DFT results

Q: What does DFT-r2SCAN give for La₂WO₆ [P2/c]?
A: The elastic constant (C44) is 66.1 GPa, the elastic constant (C55) is 58.7 GPa, the elastic constant (C66) is 51.9 GPa, the elastic constant (C15) is -6.2 GPa, the elastic constant (C25) is -7.7 GPa and the elastic constant (C35) is -20.3 GPa.

Q: What does DFT-r2SCAN give for Ba₇IrAu₃ [Cm]?
A: The elastic constant (C11) is 34.2 GPa, the elastic constant (C12) is 16.2 GPa, the elastic constant (C13) is 17.1 GPa, the elastic constant (C22) is 32.2 GPa, the elastic constant (C23) is 11.6 GPa and the elastic constant (C33) is 32.7 GPa.

Task: estimate the DFT-r2SCAN result for V₄CuAlC₂ [P6̄m2].
Answer: elastic constant (C11) 338 GPa, elastic constant (C12) 124 GPa, elastic constant (C13) 116 GPa, elastic constant (C33) 317 GPa and elastic constant (C44) 94.5 GPa

Task: estimate the r²SCAN+rVV10 result for Sr₄AlSb₄ [P4₂/nmc].
Answer: elastic constant (C11) 58.7 GPa, elastic constant (C12) 37.6 GPa, elastic constant (C13) 19.9 GPa, elastic constant (C33) 69.1 GPa, elastic constant (C44) 13.4 GPa and elastic constant (C66) 30.6 GPa

Q: What does DFT-r2SCAN give for Sc₂Hf [C2/m]?
A: The elastic constant (C44) is 46.9 GPa, the elastic constant (C55) is 47.6 GPa, the elastic constant (C66) is 45.8 GPa, the elastic constant (C15) is 2.2 GPa, the elastic constant (C25) is 3.1 GPa and the elastic constant (C35) is 1.3 GPa.

Task: estimate the DFT-r2SCAN result for LaScPd [P4/nmm].
Answer: elastic constant (C11) 89.0 GPa, elastic constant (C12) 47.7 GPa, elastic constant (C13) 57.8 GPa, elastic constant (C33) 102 GPa, elastic constant (C44) 9.7 GPa and elastic constant (C66) 21.2 GPa

Task: estimate the r²SCAN+rVV10 result for K₃BP₂ [C2/c].
Answer: elastic constant (C44) 12.3 GPa, elastic constant (C55) 15.2 GPa, elastic constant (C66) 7.1 GPa, elastic constant (C15) -10.7 GPa, elastic constant (C25) 1.5 GPa and elastic constant (C35) 1.9 GPa

Task: estimate the DFT-r2SCAN result for BaNi₆B₄ [P3̄m1].
Answer: elastic constant (C11) 193 GPa, elastic constant (C12) 160 GPa, elastic constant (C13) 87.3 GPa, elastic constant (C33) 405 GPa, elastic constant (C44) 64.8 GPa and elastic constant (C14) -6.5 GPa